Computed values

[PBEsol on HSE06 geometries] 3C-SiC, W_Si, 3C polytype, charge +1, spin 1/2, about D2d symmetry, nucleus: C with 4 Si at 1.87 to 1.89 Å, 4.77 Å from the atom with the most spin, mean of 8 alike (remark: not a gapped ground state in this method): isotropic ¹³C hyperfine coupling constant = 5.63 MHz, b(¹³C) (where A∥ = a + 2b) = 0.38 MHz, spin density integrated over the atom's Voronoi cell = 0.004 electrons
[PBEsol on HSE06 geometries] C [Fd-3m], As on C's site next to interstitial C, charge +2, spin 1/2, about Cs symmetry, nucleus: C with 3 C at 1.31 to 1.40 Å, part of the defect, 1.31 Å from the atom with the most spin: isotropic ¹³C hyperfine coupling constant = -18.2 MHz, b(¹³C) (where A∥ = a + 2b) = -2.06 MHz, spin density integrated over the atom's Voronoi cell = 0.007 electrons